First-principles data

Calculations on SnSi3 (P-4m2) (on the lattice of GeSi3) with PET-OMAD-S (machine-learned potential) yield a min. optical phonon freq. at Γ (imag. as negative) of 21.28 cm-1.
Calculations on rhombohedral ordered HTa₀.₅Nb₀.₅O₃ (R3) with r²SCAN yield a calculated lowest direct band-gap energy E_dir of 3.186 eV.
With GGA-PBE, we obtain for orthorhombic ordered In₀.₇₅Al₀.₂₅Sb₀.₂₅P₀.₇₅ (Pmm2) a volume per atom of 27.2 Å3/atom.
Calculations on hexagonal SbBN₂ (P-6m2) with r2SCAN+rVV10 yield a density of states within about 0.4 eV of the Fermi energy of 0.197 states/eV per atom.
With GGA-PBEsol, we obtain for tetragonal NaLaHf₂O₆ (P4/mmm) (remark: doubtful) a me* of 0.58 m_e.
With rVV10, we obtain for monoclinic iron dichloride (C2/m) (on the lattice of MnCl2) an average distance from each atom to its closest neighbor of 2.506 Å and a mean bond length between the Fe site and its 6 nearest neighbours of 2.516 Å.
Calculations on Ag2PbAsI (P3m1) (-0.75% biaxial strain in the (0001) plane) with MACE-MPA-0 (machine-learned potential) yield a volume per atom of 29.3 Å3/atom.
Calculations on rhombohedral ordered In₀.₄Ga₀.₂Al₀.₄As (R3m) (on the lattice of In2GaAl2P5) with GGA-PBEsol yield a calculated lowest direct band-gap energy E_dir of 0.617 eV.
With GGA-PBE, we obtain for ZrAl2Sn (Pmm2) a min. optical phonon freq. at Γ (imag. as negative) of 46.20 cm-1.
With WC, we obtain for hexagonal ordered Ge₀.₅Si₀.₅O₂ (P6₃) (at 3 GPa) a volume per atom of 15.7 Å3/atom.
Calculations on HfWTe4 (P2/m) with rev-vdW-DF2 yield a density of 8.932 g/cm^3, an average distance from each atom to its closest neighbor of 2.789 Å, a unit-cell edge length a of 6.435 Å, a b of 3.717 Å, a lattice parameter c of 6.783 Å and a lattice parameter β (conventional cell) of 90.31 deg.
Calculations on ZrTaSi2 (Cmmm) with GGA-PBE yield a volume per atom of 16.9 Å3/atom.